[EAM (force field)] (100) Fe2 Ni1 Pd1 surface [I4/mmm, no. 139], 3.6 Å thick: E_surf = 1.69 J m-2
[DFT-PBEsol] Au1 Cu1 Pd4 Pt2 [I4/mmm, no. 139] (remark: doubtful): excess enthalpy over a mechanical mixture of I4/mmm Pt2AuCu5 and I4/mmm Pt2AuPd5 = -6.313 meV per atom
[DFT-r2SCAN] Cu1 Ge2 Mg3 Y3 [P-62m, no. 189], neutral Cu on the Y site (Cu_Y), cell size N_atoms = 27: DOS near E_F (about ±0.4 eV) = 0.296 states/eV per atom
[DFT-r2SCAN] Al2 Fe1 Ru1 [Fm-3m, no. 225]: DOS near E_F (about ±0.4 eV) = 0.921 states/eV per atom, spin polarization near the Fermi level = -77.53 %, largest on-site spin moment = 1.608 μB
[HISS] La4RhIn [C2/c]: DOS near E_F (about ±0.4 eV) = 0.757 states/eV per atom
[r²SCAN+rVV10] KGaSe2 [C2/c], (001) surface, 5.4 Å film: CBM depth below vacuum = 2.38 eV
[AM05] ScPdIn2 [C2/m] (remark: doubtful: it includes the strain energy of another functional's geometry): ΔH_f = -0.58 eV per atom
[DFT (LDA)] MoNi5 [Cmmm], Pt substituting for Ni (site 3 of 3), 1 in 30: DOS near E_F (about ±0.4 eV) = 1.063 states/eV per atom
[DFT-HSE06] Ni1 Se2 [I41/amd, no. 141], Sn-for-Ni substitution (Sn_Ni), 1/8 substitution: DOS near E_F (about ±0.4 eV) = 0.187 states/eV per atom
[DFT-HSE06] (10-10) Au3 Rh2 Zn4 surface [P-3m1, no. 164], 11.1 Å thick: DOS near E_F (about ±0.2 eV) = 0.284 states/eV per atom
[MACE-MPA-0 (machine-learned potential)] Al1 C1 O1 Y1 [R-3m, no. 166], As-for-C substitution (As_C), 1/8 substitution: energy of substitution = -0.70 eV
[r²SCAN+SOC] Al1 O6 Sr2 Zr1 [Fm-3m, no. 225], neutral vacancy on the Zr sublattice (V_Zr), 40-atom host supercell, chemical potentials taken from the elemental phases: ΔE_f = 18.10 eV